Calculations on the wet-etch reaction in which aqueous F⁻ breaks the Si-Si bond of silicon modeled as a Si(SiH$_3$)$_3$-SiH$_3$ cluster (microsolvated by 3 additional H2O, c(etchant) = 1 mol/L, direct path without an adduct) with ωB97M-V/C-PCM//B3LYP-D4 (remark: this method missed its lab check) yield a free energy of the pre-reaction complex with respect to the isolated reactants at 25 °C of 42.3 kJ/mol, a ΔG‡ of the first step (concerted Si–F formation and Si–Si cleavage) measured from the separated reactants at 25 °C of 126.9 kJ/mol, a ΔG(separated reactants → intermediate) at 25 °C, with the bond cleaved and a new substituent on the central atom of 113.6 kJ/mol, a Gibbs free energy of TS2 (Si–O bond formation with H transfer) relative to the separated reactants at 25 °C of 119.4 kJ/mol and a product-complex free energy at 25 °C, referenced to the free reactants of -0.9 kJ/mol.

With r²SCAN-D4/SMD//B3LYP-D4, we obtain for the aqueous cleavage of the Ti-O bond of Ti(OH)3-OSi(OH)3 (a cluster model of a silicate of Ti) by HCl (3 further explicit waters, etchant at 1 mol/L, its parts already together, a path on which the metal first binds the new group) (remark: this method missed its lab check; includes the metal's uptake of water; the metal may hold too few waters; forms with a further bridge, which can be much lower, were left out) a free energy of the pre-reaction complex with respect to the isolated reactants at 25 °C of -18.0 kJ/mol, a ΔG‡(TS1) vs. separated reactants (Ti–Cl formation, 25 °C) of -11.7 kJ/mol, a free-energy difference at 25 °C (first intermediate, with the bond intact and a non-water entering group attached to the metal, minus separated reactants) of -18.2 kJ/mol, a TS2 free energy referenced to the free reactants (H-transfer step, T = 25 °C) of 5.8 kJ/mol, a ΔG(separated reactants → Int2) at 25 °C, with the bond still intact and a new ligand other than water on the metal of 5.7 kJ/mol and a Gibbs free energy change from the isolated reactants to transition state 3 (titanium–oxygen bond scission) at 25 °C of 15.9 kJ/mol.

With r²SCAN-D4/SMD//B3LYP-D4, we obtain for the reaction of NH$_3$ with Si(OSiH$_3$)$_2$(OH)–OSiH$_3$ (model compound for SiO$_2$) that cleaves the Si–O linkage in aqueous solution (3 extra explicit H2O, [etchant] = 1 M, associative pathway) (remark: this method missed its lab check) a free energy of the pre-reaction complex with respect to the isolated reactants at 25 °C of 0.7 kJ/mol, a ΔG‡(TS1) vs. separated reactants (Si–N formation, 25 °C) of 57.6 kJ/mol, a ΔG for forming the first intermediate, an adduct, from the separate reactants at 25 °C of 43.0 kJ/mol, a Gibbs free energy of TS2 (Si–O bond formation) relative to the separated reactants at 25 °C of 82.6 kJ/mol, a Gibbs free energy change from the separated reactants to the second intermediate, an adduct, at 25 °C of 75.9 kJ/mol and a Gibbs free energy change at 25 °C from the separated reactants to the third transition state (2 H transfers) of 100.9 kJ/mol.

With ωB97M-V/SMD//B3LYP-D4, we obtain for the aqueous cleavage of the Si-N bond of Si(NHSiH3)2F-NHSiH3 (a cluster model of silicon nitride) by water (helped by NH4⁺) (3 extra explicit H2O, [etchant] = 1 M, associative pathway) (remark: this method missed its lab check) a free energy of the pre-reaction complex with respect to the isolated reactants at 25 °C of 30.8 kJ/mol, a ΔG‡(TS1) vs. separated reactants (Si–O formation, 25 °C) of 56.2 kJ/mol, a ΔG for forming the first intermediate, an adduct, from the separate reactants at 25 °C of 44.2 kJ/mol, a Gibbs free energy change from the separated reactants to the second intermediate, an adduct, at 25 °C of 69.3 kJ/mol, a ΔG(INT3, adduct) vs. separated reactants at 25 °C of 70.0 kJ/mol and a relative Gibbs energy of intermediate 4 (adduct, 25 °C, separated reactants taken as zero) of 17.3 kJ/mol.

Calculations on the aqueous cleavage of the Si-N bond of Si(OH)3-NHSiH3 (a cluster model of silicon nitride) by NH2OH (by its O) (3 extra explicit H2O, [etchant] = 1 M, associative pathway) with LC-ωPBE-D3(BJ)/SMD//B3LYP-D4 (remark: this method missed its lab check) yield a free energy of the pre-reaction complex with respect to the isolated reactants at 25 °C of 15.7 kJ/mol, a ΔG‡(TS1) vs. separated reactants (Si–O formation, 25 °C) of 79.0 kJ/mol, a ΔG for forming the first intermediate, an adduct, from the separate reactants at 25 °C of 49.6 kJ/mol, a TS2 free energy referenced to the free reactants (H-transfer step, T = 25 °C) of 49.2 kJ/mol, a Gibbs free energy change from the separated reactants to the second intermediate, an adduct, at 25 °C of 37.5 kJ/mol and a Gibbs free energy change from the isolated reactants to transition state 3 (silicon–nitrogen bond scission) at 25 °C of 44.2 kJ/mol.

Calculations on the aqueous cleavage of the Si-Br bond of Si(SiH3)3-Br (a cluster model of silicon after a halogen's etch) by water (helped by F⁻) (3 extra explicit H2O, [etchant] = 1 M, associative pathway) with PBE0-D3(BJ)/SMD//B3LYP-D4 (remark: this method missed its lab check) yield a free energy of the pre-reaction complex with respect to the isolated reactants at 25 °C of 32.9 kJ/mol, a free energy of the adduct intermediate relative to the isolated reactants at 25 °C of 12.5 kJ/mol and a product-complex free energy at 25 °C, referenced to the free reactants of -27.3 kJ/mol.

Calculations on the aqueous cleavage of the Si-Si bond of SiH2(SiH3)-SiH3 (a cluster model of silicon) by HF with acetic acid (3 further explicit waters, etchant at 1 mol/L, its parts already together, associative path) with PBE0-D3(BJ)/SMD//B3LYP-D4 (remark: this method missed its lab check) yield a free energy of the pre-reaction complex with respect to the isolated reactants at 25 °C of 35.2 kJ/mol, a free energy of the adduct intermediate relative to the isolated reactants at 25 °C of 83.9 kJ/mol, a free-energy change at 25 °C on going from the separated reactants to the second transition state (in which Si–Si breaks and H is transferred) of 108.6 kJ/mol and a product-complex free energy at 25 °C, referenced to the free reactants of -26.9 kJ/mol.

Calculations on Ge–O bond cleavage in Ge(OH)$_3$-OSiH$_3$ (a cluster model of SiGe oxide) by H$_3$PO$_4$ in aqueous solution (3 extra explicit H2O, [etchant] = 1 M, associative pathway) with ωB97M-V/C-PCM//B3LYP-D4 (remark: this method missed its lab check) yield a free energy of the pre-reaction complex with respect to the isolated reactants at 25 °C of 15.2 kJ/mol, a ΔG‡(TS1) vs. separated reactants (Ge–O formation, 25 °C) of 18.5 kJ/mol, a ΔG for forming the first intermediate, an adduct, from the separate reactants at 25 °C of 2.2 kJ/mol, a TS2 free energy referenced to the free reactants (H-transfer step, T = 25 °C) of 39.1 kJ/mol, a Gibbs free energy change from the separated reactants to the second intermediate, an adduct, at 25 °C of 30.1 kJ/mol and a product-complex free energy at 25 °C, referenced to the free reactants of 20.7 kJ/mol.

Calculations on Si-Si oxidation in the Si(SiH$_3$)$_2$(OH)-SiH$_3$ silicon cluster model by H$_2$O$_2$(aq) (microsolvated by 3 additional H2O, c(etchant) = 1 mol/L, oxidation in multiple steps) with DLPNO-CCSD(T)/CBS//B3LYP-D4 plus ωB97M-V/SMD solvation (remark: this method missed its lab check) yield a free energy of the pre-reaction complex with respect to the isolated reactants at 25 °C of 27.3 kJ/mol, a free energy of the adduct intermediate relative to the isolated reactants at 25 °C of 93.9 kJ/mol, a G$_{rel}$ of TS2 (Si–O formation, Si–Si and O–O scission, 3 × H transfer, 25 °C, zero at isolated reactants) of 109.2 kJ/mol and a product-complex free energy at 25 °C, referenced to the free reactants of -500.9 kJ/mol.

Calculations on the Ge–O bond-breaking reaction in aqueous HF$_2$⁻ etching of SiGe oxide, modeled by the Ge(OH)$_3$-OSi(OH)$_3$ cluster (3 extra explicit H2O, [etchant] = 1 M, associative pathway) with ωB97M-V/SMD//B3LYP-D4 (remark: this method missed its lab check) yield a free energy of the pre-reaction complex with respect to the isolated reactants at 25 °C of 2.0 kJ/mol, a ΔG‡(TS1) vs. separated reactants (Ge–F formation, 25 °C) of 11.7 kJ/mol, a free energy of the adduct intermediate relative to the isolated reactants at 25 °C of -3.9 kJ/mol, a ΔG(separated reactants → TS2) for Ge–O bond cleavage with transfer of hydrogen at 25 °C of 17.2 kJ/mol and a product-complex free energy at 25 °C, referenced to the free reactants of -22.8 kJ/mol.

With PBE0-D3(BJ)/SMD//B3LYP-D4, we obtain for Hf–N bond cleavage in Hf(OH)$_3$-NHHf(OH)$_3$ (a cluster model of an oxidized hafnium nitride surface) by H$_3$PO$_4$ in aqueous solution (3 added explicit waters, c(etchant) = 1 mol/L, via initial addition of the new group to the metal) (remark: this method missed its lab check; includes the metal's uptake of water; the metal may hold too few waters; forms with a further bridge, which can be much lower, were left out) a free energy of the pre-reaction complex with respect to the isolated reactants at 25 °C of -131.9 kJ/mol, a ΔG‡(TS1) vs. separated reactants (Hf–O formation, 25 °C) of -117.8 kJ/mol, a ΔG(INT) relative to isolated reactants (bond unbroken, new metal-bound group other than H₂O, T = 25 °C) of -188.4 kJ/mol and a product-complex free energy at 25 °C, referenced to the free reactants of -233.4 kJ/mol.

Calculations on cleavage of the Si–O bond in Si(CH$_3$)$_3$-OSiH$_3$, a molecular model of low-k organosilicate glass, by aqueous NH$_3$ (3 extra explicit H2O, [etchant] = 1 M, associative pathway) with r²SCAN-D4/SMD//B3LYP-D4 (remark: this method missed its lab check) yield a free energy of the pre-reaction complex with respect to the isolated reactants at 25 °C of 31.6 kJ/mol, a free energy of the adduct intermediate relative to the isolated reactants at 25 °C of 76.8 kJ/mol, a Gibbs free energy of TS2 (Si–O bond cleavage) relative to the separated reactants at 25 °C of 106.3 kJ/mol and a product-complex free energy at 25 °C, referenced to the free reactants of 74.9 kJ/mol.

Calculations on the breaking of the silicon–silicon bond in Si(GeH$_3$)$_2$(OH)-SiH$_3$ (a molecular model of SiGe) by the HF$_2$⁻ ion in water (3 extra explicit H2O, [etchant] = 1 M, associative pathway) with PBE0-D3(BJ)/SMD//B3LYP-D4 (remark: this method missed its lab check) yield a free energy of the pre-reaction complex with respect to the isolated reactants at 25 °C of 17.0 kJ/mol, a G(TS1) − ΣG(isolated reactants) at 25 °C (Si–F bond formation and 2 H transfers) of 58.3 kJ/mol, a ΔG for forming the first intermediate, an adduct, from the separate reactants at 25 °C of 43.5 kJ/mol, a ΔG(separated reactants → TS2) for Si–Si bond cleavage at 25 °C of 80.6 kJ/mol, a free energy of intermediate 2, with the bond cleaved and a new group on the centre, relative to the isolated reactants at 25 °C of 73.7 kJ/mol and a product-complex free energy at 25 °C, referenced to the free reactants of -59.9 kJ/mol.

Calculations on HF attack on Si(OH)$_3$-CH$_2$CH$_2$SiH$_3$ (a cluster representing SiC or SiCO) in water leading to Si–C cleavage (3 extra explicit H2O, [etchant] = 1 M, associative pathway) with r²SCAN-D4/SMD//B3LYP-D4 (remark: this method missed its lab check) yield a free energy of the pre-reaction complex with respect to the isolated reactants at 25 °C of 13.1 kJ/mol, a relative Gibbs energy of TS1 (Si-F bond forming and H transfer, 25 °C, separated reactants taken as zero) of 67.9 kJ/mol, a free energy of the adduct intermediate relative to the isolated reactants at 25 °C of 59.3 kJ/mol, a TS2 free energy relative to the reactants at infinite separation (Si-C breaking, transfer of 2 H, T = 25 °C) of 148.7 kJ/mol and a product-complex free energy at 25 °C, referenced to the free reactants of -101.6 kJ/mol.

Calculations on Si–N bond cleavage in Si(CH$_2$SiH$_3$)(OH)$_2$-NHSiH$_3$ (a cluster model of SiCN) by OH⁻ in aqueous solution (3 extra explicit H2O, [etchant] = 1 M, associative pathway) with r²SCAN-D4/SMD//B3LYP-D4 (remark: this method missed its lab check) yield a free energy of the pre-reaction complex with respect to the isolated reactants at 25 °C of -14.5 kJ/mol, a ΔG‡(TS1) vs. separated reactants (Si–O formation, 25 °C) of 49.4 kJ/mol, a free energy of the adduct intermediate relative to the isolated reactants at 25 °C of 28.2 kJ/mol, a ΔG(separated reactants → TS2) for Si–N bond cleavage with transfer of hydrogen at 25 °C of 52.1 kJ/mol and a product-complex free energy at 25 °C, referenced to the free reactants of -46.2 kJ/mol.

Calculations on the reaction of Si(OH)$_3$-OH with HF in water that breaks the Si-O bond (2 extra explicit H2O, [etchant] = 1 M, associative pathway) with r²SCAN-D4/SMD//B3LYP-D4 (remark: this method missed its lab check) yield a free energy of the pre-reaction complex with respect to the isolated reactants at 25 °C of 16.4 kJ/mol, a G(TS1) − ΣG(isolated reactants) at 25 °C (Si–F bond formation and 2 H transfers) of 56.1 kJ/mol, a ΔG for forming the first intermediate, an adduct, from the separate reactants at 25 °C of 41.1 kJ/mol, a Gibbs free energy change from the separated reactants to the second intermediate, an adduct, at 25 °C of 17.9 kJ/mol, a Gibbs free energy change from the isolated reactants to transition state 3 (silicon–oxygen bond scission) at 25 °C of 20.8 kJ/mol and a product-complex free energy at 25 °C, referenced to the free reactants of -8.0 kJ/mol.

With ωB97M-V/SMD//B3LYP-D4, we obtain for the cleavage of the Si–N bond of the silicon nitride cluster model Si(OH)$_3$-N(SiH$_3$)$_2$ by H$_2$SO$_4$ in aqueous solution (extra explicit H2O: 3, etchant: 1 mol/L, preassociated, mechanism: associative) (remark: this method missed its lab check) a free energy of the pre-reaction complex with respect to the isolated reactants at 25 °C of 11.8 kJ/mol, a relative Gibbs energy of TS1 (Si-O bond forming and H transfer, 25 °C, separated reactants taken as zero) of 41.8 kJ/mol, a free energy of the adduct intermediate relative to the isolated reactants at 25 °C of 25.1 kJ/mol, a Gibbs free energy of TS2 (Si–N bond cleavage) relative to the separated reactants at 25 °C of 32.8 kJ/mol and a product-complex free energy at 25 °C, referenced to the free reactants of 2.4 kJ/mol.

Calculations on the Si–O bond-breaking reaction of the SiO$_2$ model cluster Si(OH)$_3$-OSi(OH)$_3$ with HF and H$_3$PO$_4$ in water (extra explicit H2O: 3, etchant: 1 mol/L, preassociated, mechanism: associative) with r²SCAN-D4/SMD//B3LYP-D4 (remark: this method missed its lab check) yield a free energy of the pre-reaction complex with respect to the isolated reactants at 25 °C of 3.8 kJ/mol, a relative Gibbs energy of TS1 (Si-F bond forming and H transfer, 25 °C, separated reactants taken as zero) of 47.2 kJ/mol, a ΔG for forming the first intermediate, an adduct, from the separate reactants at 25 °C of 19.8 kJ/mol, a Gibbs free energy change from the separated reactants to the second intermediate, an adduct, at 25 °C of 22.7 kJ/mol, a Gibbs free energy change from the isolated reactants to transition state 3 (silicon–oxygen bond scission) at 25 °C of 31.6 kJ/mol and a product-complex free energy at 25 °C, referenced to the free reactants of -6.8 kJ/mol.

Calculations on aqueous Si-N acid hydrolysis of SiH(OH)$_2$-NHSiH$_3$ (SiN cluster model) with H$_3$O⁺ (3 extra explicit H2O, [etchant] = 1 M, associative pathway) with r²SCAN-D4/SMD//B3LYP-D4 (remark: this method missed its lab check) yield a free energy of the pre-reaction complex with respect to the isolated reactants at 25 °C of 25.3 kJ/mol, a free energy of the adduct intermediate relative to the isolated reactants at 25 °C of 18.2 kJ/mol, a ΔG(separated reactants → TS2) for Si–N bond cleavage with transfer of hydrogen at 25 °C of 20.4 kJ/mol and a product-complex free energy at 25 °C, referenced to the free reactants of -35.0 kJ/mol.

Calculations on cleavage of the Si–C bond in Si(CH$_3$)$_3$-CH$_3$, a molecular model of low-k organosilicate glass, by aqueous HF (microsolvated by 3 additional H2O, c(etchant) = 1 mol/L, direct path without an adduct) with r²SCAN-D4/SMD//B3LYP-D4 (remark: this method missed its lab check) yield a free energy of the pre-reaction complex with respect to the isolated reactants at 25 °C of 26.0 kJ/mol, a Gibbs free energy of the first transition state (H transfer) relative to the separated reactants at 25 °C of 150.2 kJ/mol, a ΔG(INT) vs. separated reactants (bond intact, 25 °C) of 142.8 kJ/mol, a Gibbs energy of the second transition state relative to the separated reactants (Si-F forms and Si-C breaks, 25 °C) of 150.5 kJ/mol and a product-complex free energy at 25 °C, referenced to the free reactants of -89.2 kJ/mol.

Calculations on the aqueous cleavage of the Y-O bond of YF2(H2O)-OY(OH)2(H2O) (a cluster model of Y2O3) by HCl (3 further explicit waters, etchant at 1 mol/L, its parts already together, a path on which the metal first binds the new group) with ωB97M-V/SMD//B3LYP-D4 (remark: this method missed its lab check; includes the metal's uptake of water; the metal may hold too few waters; forms with a further bridge, which can be much lower, were left out) yield a free energy of the pre-reaction complex with respect to the isolated reactants at 25 °C of -141.9 kJ/mol, a ΔG‡(TS1) vs. separated reactants (Y–Cl formation, 25 °C) of -125.4 kJ/mol, a ΔG(INT) relative to isolated reactants (bond unbroken, new metal-bound group other than H₂O, T = 25 °C) of -130.4 kJ/mol and a product-complex free energy at 25 °C, referenced to the free reactants of -95.0 kJ/mol.

Calculations on the aqueous cleavage of the Zr-N bond of Zr(OH)3-NHZr(OH)3 (a cluster model of the oxidised surface of a nitride of Zr) by HF2⁻ (3 further explicit waters, etchant at 1 mol/L, a path on which the metal first binds the new group) with ωB97M-V/SMD//B3LYP-D4 (remark: this method missed its lab check; includes the metal's uptake of water; the metal may hold too few waters; forms with a further bridge, which can be much lower, were left out) yield a free energy of the pre-reaction complex with respect to the isolated reactants at 25 °C of -102.9 kJ/mol, a ΔG‡(TS1) vs. separated reactants (Zr–F formation, 25 °C) of -89.2 kJ/mol, a free-energy difference at 25 °C (first intermediate, with the bond intact and a non-water entering group attached to the metal, minus separated reactants) of -160.4 kJ/mol, a Gibbs free energy of TS2 (Zr–F bond formation) relative to the separated reactants at 25 °C of -139.5 kJ/mol, a ΔG(separated reactants → Int2) at 25 °C, with the bond still intact and a new ligand other than water on the metal of -215.6 kJ/mol and a product-complex free energy at 25 °C, referenced to the free reactants of -211.9 kJ/mol.

With ωB97M-V/C-PCM//B3LYP-D4, we obtain for the aqueous cleavage of the Si-N bond of Si(NHSiH3)3-NH2 (a cluster model of silicon nitride) by water (helped by F⁻) (3 further explicit waters, etchant at 1 mol/L, associative path) (remark: this method missed its lab check) a free energy of the pre-reaction complex with respect to the isolated reactants at 25 °C of 32.4 kJ/mol, a ΔG‡(TS1) vs. separated reactants (Si–O formation, 25 °C) of 109.1 kJ/mol, a free energy of the adduct intermediate relative to the isolated reactants at 25 °C of 14.3 kJ/mol and a product-complex free energy at 25 °C, referenced to the free reactants of -23.7 kJ/mol.

Calculations on the aqueous cleavage of the Si-N bond of Si(OSiH3)3-NHSiH3 (a cluster model of silicon oxynitride) by HF2⁻ (3 further explicit waters, etchant at 1 mol/L, associative path) with PBE0-D3(BJ)/SMD//B3LYP-D4 (remark: this method missed its lab check) yield a free energy of the pre-reaction complex with respect to the isolated reactants at 25 °C of 29.7 kJ/mol, a ΔG‡(TS1) vs. separated reactants (Si–F formation, 25 °C) of 54.5 kJ/mol, a ΔG for forming the first intermediate, an adduct, from the separate reactants at 25 °C of 37.3 kJ/mol, a TS2 free energy referenced to the free reactants (H-transfer step, T = 25 °C) of 48.4 kJ/mol, a Gibbs free energy change from the separated reactants to the second intermediate, an adduct, at 25 °C of 20.4 kJ/mol and a Gibbs free energy change from the isolated reactants to transition state 3 (silicon–nitrogen bond scission) at 25 °C of 33.2 kJ/mol.

Calculations on Si–Si bond cleavage in the silicon cluster model Si(SiH$_3$)F$_2$-SiH$_3$ by OH⁻ in the presence of N(CH$_3$)$_4$⁺ in aqueous solution (extra explicit H2O: 3, etchant: 1 mol/L, preassociated, mechanism: associative) with ωB97M-V/SMD//B3LYP-D4 (remark: this method missed its lab check) yield a free energy of the pre-reaction complex with respect to the isolated reactants at 25 °C of 25.7 kJ/mol, a free energy of the adduct intermediate relative to the isolated reactants at 25 °C of -60.9 kJ/mol, a free-energy change at 25 °C on going from the separated reactants to the second transition state (in which Si–Si breaks and H is transferred) of -19.8 kJ/mol and a product-complex free energy at 25 °C, referenced to the free reactants of -176.3 kJ/mol.

Calculations on the aqueous cleavage of the Ge-Si bond of Ge(SiH3)F2-SiH3 (a cluster model of SiGe) by water (3 further explicit waters, in pure water, direct path with no adduct) with LC-ωPBE-D3(BJ)/SMD//B3LYP-D4 (remark: this method missed its lab check) yield a free energy of the pre-reaction complex with respect to the isolated reactants at 25 °C of 13.3 kJ/mol, a ΔG$_{TS1}$ vs. isolated reactants (Ge-O forms, Ge-Si breaks, H transfer, 25 °C) of 170.6 kJ/mol, a ΔG(separated reactants → intermediate) at 25 °C, with the bond cleaved and a new substituent on the central atom of 165.5 kJ/mol, a relative Gibbs energy of TS2 (2 H transfers, 25 °C, separated reactants = 0) of 167.0 kJ/mol and a product-complex free energy at 25 °C, referenced to the free reactants of -6.8 kJ/mol.

Calculations on the aqueous cleavage of the Si-O bond of Si(CH3)(OH)2-OSiH3 (a cluster model of a low-k organosilicate) by HF with H3O⁺ (3 further explicit waters, etchant at 1 mol/L, its parts already together, associative path) with ωB97M-V/C-PCM//B3LYP-D4 (remark: this method missed its lab check) yield a free energy of the pre-reaction complex with respect to the isolated reactants at 25 °C of 27.7 kJ/mol, a G(TS1) − ΣG(isolated reactants) at 25 °C (Si–F bond formation and 3 H transfers) of 60.5 kJ/mol, a ΔG for forming the first intermediate, an adduct, from the separate reactants at 25 °C of 21.9 kJ/mol, a TS2 free energy referenced to the free reactants (H-transfer step, T = 25 °C) of 48.6 kJ/mol, a Gibbs free energy change from the separated reactants to the second intermediate, an adduct, at 25 °C of 41.4 kJ/mol and a product-complex free energy at 25 °C, referenced to the free reactants of 3.3 kJ/mol.

With DLPNO-CCSD(T)/CBS//B3LYP-D4 plus ωB97M-V/SMD solvation, we obtain for the aqueous cleavage of the Si-H bond of Si(OSiH3)(SiH3)2-H (a cluster model of silicon's native oxide) by water (neat H₂O, associative path, 3 added explicit H₂O) (remark: this method missed its lab check) a free energy of the pre-reaction complex with respect to the isolated reactants at 25 °C of 25.8 kJ/mol, a free energy of the adduct intermediate relative to the isolated reactants at 25 °C of 110.9 kJ/mol, a Gibbs free energy ΔG at 25 °C of the second transition state, in which the Si–H bond breaks and hydrogen is transferred, referenced to infinitely separated reactants of 106.6 kJ/mol and a product-complex free energy at 25 °C, referenced to the free reactants of -56.3 kJ/mol.

Calculations on the breaking of the Si-C bond in a cluster model of SiC or SiCO, Si(OH)$_3$-CH$_2$SiH$_3$, through acid hydrolysis with H$_3$O⁺ in water (dissociative route in 1 M etchant with 2 extra explicit solvent waters) with r²SCAN-D4/SMD//B3LYP-D4 (remark: this method missed its lab check; probably too high, as the hydronium must stay beside the bond) yield a free energy of the pre-reaction complex with respect to the isolated reactants at 25 °C of 22.5 kJ/mol, a Gibbs free energy of the first transition state (H transfer) relative to the separated reactants at 25 °C of 135.8 kJ/mol, a free energy of INT1 (bond still intact) relative to isolated reactants at 25 °C of 113.6 kJ/mol, a relative Gibbs free energy of intermediate 2 at 25 °C (bond broken and not replaced, separated reactants = 0) of 88.5 kJ/mol, a G(TS3, Si-O forming) − G(separated reactants) at 25 °C of 105.6 kJ/mol and a product-complex free energy at 25 °C, referenced to the free reactants of -56.3 kJ/mol.

Calculations on the reaction of H$_3$PO$_4$ with SiF$_3$–OSi(OH)$_3$ (model compound for SiO$_2$) that cleaves the Si–O linkage in aqueous solution (3 extra explicit H2O, [etchant] = 1 M, associative pathway) with r²SCAN-D4/SMD//B3LYP-D4 (remark: this method missed its lab check) yield a free energy of the pre-reaction complex with respect to the isolated reactants at 25 °C of 8.0 kJ/mol, a relative Gibbs energy of TS1 (Si-O bond forming and H transfer, 25 °C, separated reactants taken as zero) of 10.2 kJ/mol, a ΔG for forming the first intermediate, an adduct, from the separate reactants at 25 °C of 0.2 kJ/mol, a Gibbs free energy of TS2 (Si–O bond formation) relative to the separated reactants at 25 °C of 25.7 kJ/mol, a Gibbs free energy change from the separated reactants to the second intermediate, an adduct, at 25 °C of 12.8 kJ/mol and a ΔG(INT3, adduct) vs. separated reactants at 25 °C of 12.2 kJ/mol.

With LC-ωPBE-D3(BJ)/SMD//B3LYP-D4, we obtain for the aqueous cleavage of the Si-N bond of Si(NH2)2(OH)-NHSiH3 (a cluster model of silicon nitride) by water (helped by NH4⁺) (3 further explicit waters, etchant at 1 mol/L, associative path) (remark: this method missed its lab check) a free energy of the pre-reaction complex with respect to the isolated reactants at 25 °C of 20.8 kJ/mol, a relative Gibbs energy of TS1 (Si-O bond forming and H transfer, 25 °C, separated reactants taken as zero) of 44.2 kJ/mol, a ΔG for forming the first intermediate, an adduct, from the separate reactants at 25 °C of -6.1 kJ/mol, a TS2 free energy referenced to the free reactants (H-transfer step, T = 25 °C) of 11.0 kJ/mol, a Gibbs free energy change from the separated reactants to the second intermediate, an adduct, at 25 °C of -3.7 kJ/mol and a ΔG(INT3, adduct) vs. separated reactants at 25 °C of 0.1 kJ/mol.

With ωB97M-V/SMD//B3LYP-D4, we obtain for Si–O bond cleavage in Si(CH$_3$)$_3$-OSi(OH)$_3$ (silylated oxide or low-k film cluster model) by H$_2$F$_3$⁻ in aqueous solution (microsolvated by 3 additional H2O, c(etchant) = 1 mol/L, direct path without an adduct) (remark: this method missed its lab check) a free energy of the pre-reaction complex with respect to the isolated reactants at 25 °C of 10.3 kJ/mol, a Gibbs energy at 25 °C of the activated complex (formation of Si–F, rupture of Si–O, 2 hydrogen transfers) taking the separated reactants as zero of 75.7 kJ/mol and a product-complex free energy at 25 °C, referenced to the free reactants of 4.0 kJ/mol.